LDA run on orthorhombic Fe3Pd5 (space group Cmmm), ferromagnetic (remark: doubtful: it includes the strain energy of another functional's geometry) finished: E_form = 0.04 eV/atom
LDA run on tetragonal Ca2ZrTiO6 (space group P4/mmm) finished: E_form = -3.45 eV/atom
r2SCAN run on tetragonal CsAuBr2I (space group I4/mmm) finished: E_form = -1.09 eV/atom
vdW-DF-cx run on cubic NbIrCoCu (space group F-43m) finished: E_form = -0.19 eV/atom
MACE-MPA-0 (machine-learned potential) run on orthorhombic Lu3AlO6 (space group Cmc2_1) finished: E_form = -3.67 eV/atom
PET-OMat-S (machine-learned potential) run on monoclinic Co2Pt3Ni3 (space group Pm) finished: E_form = -0.08 eV/atom
rMS-RPBEl run on tetragonal Fe6GaAl (space group P4/mmm) finished: E_form = -0.21 eV/atom
LDA run on BaAgAuSiTe3Se (space group P1) (remark: doubtful: it includes the strain energy of another functional's geometry) finished: E_form = -0.50 eV/atom
SevenNet-l3i5 (machine-learned potential) run on tetragonal Sb2Al2NAs3 (space group P-4m2) finished: E_form = 0.03 eV/atom
LAK run on orthorhombic TaAu2Pd (space group Pmmn) (remark: doubtful: it includes the strain energy of another functional's geometry) finished: E_form = -0.06 eV/atom
optB88-vdW run on Fe2Cr3O8 (space group R3m) finished: E_form = -1.94 eV/atom
optB88-vdW run on SrPb3Ti4O12 (space group Amm2) (remark: doubtful: it includes the strain energy of another functional's geometry) finished: E_form = -2.98 eV/atom
HSE06 run on orthorhombic WMoO5 (space group Pmma) (remark: doubtful: it includes the strain energy of another functional's geometry) finished: E_form = -1.82 eV/atom
r2SCAN run on cubic LaCu5 (space group F-43m) finished: E_form = -0.09 eV/atom; vs observed: LaCu5 (P6/mmm): formation enthalpy -75.7 kJ/mol (298 K)
PET-OMAD-S (machine-learned potential) run on monoclinic ZrAl6 (space group C2/m) finished: E_form = -0.12 eV/atom
r2SCAN run on cubic CaCu (space group Pm-3m) finished: E_form = 0.01 eV/atom
PBEsol run on trigonal La9Fe2Sn3 (space group P-3m1) finished: E_form = -0.42 eV/atom
LDA run on rhombohedral ZnSnO3 (space group R-3c) (remark: doubtful: it includes the strain energy of another functional's geometry) finished: E_form = -1.85 eV/atom
PET-OMat-S (machine-learned potential) run on orthorhombic CoPtNi2Si5 (space group Imm2) finished: E_form = -0.36 eV/atom
r2SCAN+rVV10 run on monoclinic H4CdO2F2 (space group C2/m) finished: E_form = -1.54 eV/atom
r2SCAN run on Ni2AgSn (space group Ama2) finished: E_form = 0.08 eV/atom
RPA@PBEsol run on TiRhPdGa (space group F-43m) (remark: doubtful: it includes the strain energy of another functional's geometry) finished: E_form = -0.76 eV/atom
r2SCAN+rVV10 run on trigonal HfZrTiO6 (space group P3m1) (remark: doubtful: it includes the strain energy of another functional's geometry) finished: E_form = -3.61 eV/atom
r2SCAN run on hexagonal Nb4TiC3 (space group P6_3/mmc) finished: E_form = -0.57 eV/atom
MACE-MPA-0 (machine-learned potential) run on orthorhombic VRuPdSi3 (space group Pmm2) finished: E_form = -0.29 eV/atom
PET-OMat-S (machine-learned potential) run on IrPd2 (space group I4/mmm) finished: E_form = 0.11 eV/atom
r2SCAN+D3(BJ)-ATM run on trigonal Cd3N2 (space group P-3m1) finished: E_form = 0.52 eV/atom; vs observed: Cd3N2 (Ia-3): formation enthalpy 158 kJ/mol (298 K)
N12 run on cubic MgTaRu2 (space group Fm-3m) finished: E_form = -0.32 eV/atom
r2SCAN run on tetragonal Na2AgBiS4 (space group I-4) finished: E_form = -0.55 eV/atom
MACE-MPA-0 (machine-learned potential) run on tetragonal LaTeSe2O (space group P4/nmm) finished: E_form = -1.64 eV/atom
PBEsol run on orthorhombic Ca2Fe2Cu (space group Immm) (remark: not the ground state) finished: E_form = 0.29 eV/atom
PBEsol run on tetragonal MnCrAl6 (space group P4/mmm) finished: E_form = -0.17 eV/atom